Calculated properties

Within HSE12, Si3GeC4 [Cm] (Cm order with 33% unlike pairs) (remark: doubtful: it includes the strain energy of another functional's geometry) is found to have a relative energy vs. the Cm ordering with 42% heteroatomic pairs of -0.909 meV per atom. Pb₈S₅Se₃ [Cm, no. 8] (Cm-type order, 50% pairs of dissimilar atoms) was studied in DFT-r2SCAN, where its relative energy vs. the Cm ordering with 42% heteroatomic pairs equals 0.214 meV per atom.